* amorphous InGaZnO4, Ga atom (bonded to 4 O; 2.63 Å from the defect) at an O vacancy (charge +2; the missing O was bonded to 2 Ga and 1 Zn; nearest metals Ga at 2.1 Å, Zn at 2.2 Å, Ga at 2.6 Å, Zn at 3.0 Å and In at 3.2 Å): r2SCAN (remark: such values missed their lab check; a learned potential made the glass) ⁷¹Ga quadrupole coupling C_Q (eQV_zz/h) 18.1 MHz, quadrupole asymmetry parameter η 0.32